Simulation summary

[rev-vdW-DF2] SiBr2Cl2 on (110)-oriented tetragonal MoSi2 with a mixed Mo/Si terminating layer (remark: this method missed its lab check): adsorption energy (negative if bound) = -2.28 eV, formation energy (against HCl(g), SiH4(g), HBr(g) and H2(g)) = -5.34 eV